interstitial H in amorphous In-Mg oxide (In:Mg = 5:1), 145-atom sample no. 1
functional: r2SCAN
remark: a learned potential made the glass; not checked against measurements
E$_{mean}$ over all O sites − E$_{min}$ (lowest found), charge state +1: 0.92 eV
site-to-site energy standard deviation over all O sites, charge +1: 0.37 eV